Computed values

GaN, H-Li pair (H_i–Li_Ga), charge 0, spin 1/2, about Cs symmetry, nucleus: Ga with 4 N at 1.93 to 1.98 Å and 1 Li at 2.69 Å, 1.98 Å from the atom with the most spin by HSE06 hybrid DFT → quadrupole coupling eQVzz/h of ⁶⁹Ga 21.6 MHz, field-gradient asymmetry η 0.05, net spin on the atom (in its Voronoi cell) -0.004 electrons, net s spin on the atom (in its PAW sphere) -0.005 electrons, net p spin on the atom (in its PAW sphere) -0.009 electrons, net d spin on the atom (in its PAW sphere) 0.010 electrons